Crystal & System & Theory & Remark & Result \\
\hline
hydrolytic cleavage of the Si-O bond in aqueous Si(OSiH$_{3}$)$_{2}$(CH$_{3}$)-OSiH$_{3}$ (a cluster representing a low-k OSG dielectric) & associative route in pure H₂O, 3 explicit waters in addition to the reactants & PBE0-D3(BJ)/SMD//B3LYP-D4 & this method missed its lab check; the change with temperature is unreliable & base-10 logarithm of the per-bond Eyring rate (s⁻¹) in neat water at 80 °C -5.1; base-10 logarithm of the per-bond Eyring rate (s⁻¹) in neat water at 160 °C -3.7 \\
aqueous SiH$_{2}$F-GeH$_{3}$ + OH⁻ reaction (Si–Ge cleavage, SiGe cluster model) & 3 added explicit waters, c(etchant) = 1 mol/L, along the associative path & PBE0-D3(BJ)/SMD//B3LYP-D4 & this method missed its lab check; the change with temperature is unreliable; rough, as its top isn't a saddle; ωB97M-V's barriers for Ge and SiGe are far above those from measured etch rates & log10(k$_{Eyring}$/s⁻¹) per bond at 80 °C with 1 mol/L etchant 6.5 \\
Zr silicate Zr-O scission by OH⁻ (Zr(OH)$_{3}$-OSi(OH)$_{3}$ cluster, aqueous phase) & 3 additional explicit water molecules, 1 M etchant, hydrolysis & LC-ωPBE-D3(BJ)/SMD//B3LYP-D4 & this method missed its lab check; the change with temperature is unreliable; the metal has fewer neighbors than in many solids, so may react far more easily than its film; the metal may hold too few waters; ωB97M-V's barriers on metals are below measured ones; forms with a further bridge, which can be much lower, were left out & log10(k$_{Eyring}$/s⁻¹) per bond at 80 °C with 1 mol/L etchant 5.7 \\
the aqueous oxidation of the Ge-H bond of GeH(GeH3)2-H (a cluster model of germanium) by H2O2 with H3O⁺ & 3 further explicit waters, etchant at 1 mol/L, its parts already together, one-step oxidation & PBE0-D3(BJ)/SMD//B3LYP-D4 & this method missed its lab check; the change with temperature is unreliable; ωB97M-V's barriers for Ge and SiGe are far above those from measured etch rates & log₁₀(k$_{TST}$/s⁻¹) per bond (80 °C, [preassociated etchant] = 1 M) -3.2 \\